Simulation summary

DFT-r2SCAN run on Ag2AuIn6 (space group I4/mmm, #139) finished: mean atomic volume = 23.9 Å³ per atom